First-principles data

Compound  Case  Theory  Result
gaseous MgBr(OH)⁻  doublet, anion of: bromo(hydroxo)magnesium  ωB97X-D3(BJ)  d(Mg–Br) 2.496 Å; d(Mg–O) 1.875 Å; Br–Mg–O angle 116 °
gaseous MgBr2⁻  doublet, anion of: magnesium dibromide  ωB97X-D3(BJ)  centre-to-ligand Mg–Br distance 2.462 Å; angle Br-Mg-Br 117 °